cubic BaTiO3 [Pm-3m], +1.8% shear strain between [001] and [110]
functional: HSE06
theoretical minimum vertical band gap: 3.185 eV
experiment: unstrained BaTiO3 (Pm-3m): band gap = 3.41 eV (thermal gap from high-temperature equilibrium conductivity (above 600 C), conductivity minimum vs PO2)